Computed values

Compound & System & Theory & Remark & Bond distance R(F–C) [Å] & Fluorine–hafnium bond distance to the surface [Å] & Height z (z = 0 at the top heavy atom of the adsorbate-free surface) [Å] \\
\hline
(001) facet of monoclinic-phase HfO$_2$, fluorinated to 7.6 bridging F per nm² & F atom (in C4F5; bonded to C, and to Hf of the surface) of reacted hexafluorobutadiene (split into C4F5 (on Hf and O) and F (on Hf)), adsorption density 0.95 nm⁻² & r²SCAN+rVV10 & one of several forms of this termination; the surface is metastable, as it has a lower form; other products may be lower & 1.40 & 2.35 & 1.0 \\